CdSc2O4 in No. 227; DFT-r2SCAN; electron effective mass: 0.38 electron masses